DFT results

Within r2SCAN, a vacancy of F next to a vacancy of F in CaF2 (Fm-3m) (charge 0) (remark: such values missed their lab check, which had only other elements) is found to have an average change in calcium 2p binding energy from its perfect-crystal value for 2 atoms 2.0 Å from the defect center (initial-state approximation) of -0.29 eV, an average change in fluorine 1s binding energy from its perfect-crystal value for 7 atoms 3.0 Å from the defect center (initial-state approximation) of 0.03 eV, an initial-state F 1s core-level shift ΔEB with respect to the perfect crystal for the atom at 3.1 Å from the defect centre of 0.02 eV, an average change in calcium 2p binding energy from its perfect-crystal value for 4 atoms 3.3 Å from the defect center (initial-state approximation) of 0.03 eV, an average change in fluorine 1s binding energy from its perfect-crystal value for 2 atoms 4.0 Å from the defect center (initial-state approximation) of 0.11 eV and an average change in fluorine 1s binding energy from its perfect-crystal value for 4 atoms 4.1 Å from the defect center (initial-state approximation) of 0.05 eV.